Ge(100)-(2×1), with one Cl on each dimer atom was studied in r²SCAN+rVV10 (remark: a thin slab's edges, which may be those of its other face), where its valence band maximum relative to the vacuum level equals -6.38 eV and its conduction band minimum relative to the vacuum level equals -5.10 eV.
Within HSE06 ΔSCF on r²SCAN+rVV10 geometries, a C atom (in C9H24HfN3; bonded to 3 H and N; C-N 1.48 Å; one of 2 alike) of the adsorbed product of the step Hf(NEtMe)4 → Hf(NEtMe)3* + NEtMe* on bare monoclinic HfO2(-111) (coverage 0.76 per nm²) (remark: not checked against measurements; the product may have lower forms) is found to have a core-level C 1s binding-energy shift (relative to C bonded to 3 H and N in gaseous Hf(NEtMe)4) of 0.01 eV.
A surface Ru atom (bonded to H and 12 Ru; 2.1 Å below the adsorbate-free surface's top heavy atom; one of 3 alike) beside adsorbed atomic S on H-covered Ru(0001) (θ = 1 ML, fcc sites) (coverage 0.99 per nm²) was studied in r²SCAN+rVV10, where its bond length Ru-H equals 1.95 Å, its shortest bond length Ru-Ru equals 2.59 Å and its longest bond length Ru-Ru equals 2.75 Å.
Within RPBE on r²SCAN+rVV10 geometries, a polar o-phase (Pca21) ZrO₂(001) capacitor with VO₂-terminated SrVO₃(001) top and bottom electrodes shorted together (8 cation planes thick, cubic perovskite SrVO3 strained to fit the film, abrupt single-domain model, polarization counted from cubic fluorite) (remark: not checked against measurements; the electrode is strained by up to 6.3%; an electrode reconstructed; sensitive to spin) is found to have an out-of-plane electric field in the film (negative if it opposes the polarization) of 6.0 MV/cm.
Within ωB97M-V/C-PCM//B3LYP-D4, the Ge(SiH₃)₂(OH)-SiH₃ + H₂O₂ reaction in water (Ge–Si bond oxidation, cluster model of SiGe) (3 further explicit waters, etchant at 1 mol/L, multistep oxidation) (remark: this method missed its lab check; the change with temperature is unreliable; ωB97M-V's barriers for Ge and SiGe are far above those from measured etch rates) is found to have a log10 of the Eyring rate per bond in s⁻¹ (80 °C, 1 mol/L of etchant) of -4.2.
Within optB88-vdW//rev-vdW-DF2, the reaction Al(iPr-amd)Cl2* → Al(iPr-amd)Cl* + Cl* on Al/Co-terminated CoAl(110) (iPr-amd: N,N'-diisopropylacetamidinate) (remark: this method puts whole depositions too far uphill; the program warned about an electronic state) is found to have a reaction energy (each species adsorbed separately) of -0.70 eV.
Within r²SCAN+rVV10, (Zn, Ti)-codoped AlN in the rocksalt structure (12.5% and 12.5% of cation sites, respectively) (stress-free, one quasi-random Al36Zn6Ti6N48 cell) (remark: not checked against measurements) is found to have a lattice constant a of 4.102 Å.
amorphous InGaZnO₄ containing an O_i defect (at a site where it rests at charge 0 as a peroxide ion, with O bonded to Ga at 1.91 Å, In at 2.63 Å, and O bonded to In at 2.17 Å, In at 2.24 Å) was studied in DFT-HSE06 (remark: a learned potential made the glass; not checked against measurements, and a related check on crystals missed; a single hole may be bound too weakly; one site in one model; includes a lasting rearrangement of the glass; a lower form of another sort isn't counted), where its effective correlation energy U equals -1.18 eV.
Within B2GP-PLYP-D3(BJ)//ωB97X-D3(BJ), the gas-phase dissociative ionization e⁻ + SnMe3(SiMe3) → SnMe3⁺ + SiMe3 + 2 e⁻ (remark: not checked against measurements) is found to have a thermochemical threshold energy at 0 K of 9.27 eV.
the reaction Al(C2H5)3Cl* → Al(C2H5)2Cl* + C2H5* on Al-terminated θ-CuAl2(001) was studied in rev-vdW-DF2, where its Al-C distance in the transition state (breaking bond) equals 3.13 Å, its magnitude of the transition state's imaginary frequency (rigid slab) equals 55 cm-1, its net Bader charge on the adsorbate in the transition state equals -0.96 e and its zero-point correction to the forward barrier equals 0.01 eV.
the reaction Ti(CH3)(Cp)* → Ti(CH3)* + (Cp)* on Si-terminated C54-TiSi2(111) was studied in harmonic transition-state theory on optB88-vdW//rev-vdW-DF2 (remark: the same calculation in rev-vdW-DF2 missed its lab check on barriers; the surface itself rearranges), where its log10 of the backward rate constant in s⁻¹ (300 °C, per site at unit coverages) equals 5.7.
Within r²SCAN ΔSCF on r²SCAN+rVV10 geometries, an O atom (in C5H13AlO; bonded to C and Al, and to Si of the surface) of reacted AlMe2(OiPr) (inserted into a surface Si-Si bond) on (2×1)-reconstructed Si(100) surface with each dimer atom capped by one H (coverage 0.85 per nm²) (remark: its lab check passed, but had no case like this; other products may be lower) is found to have a core-level O 1s binding energy (from the vacuum level of the adsorbate-free surface, calibrated to one measured line) of 537.65 eV.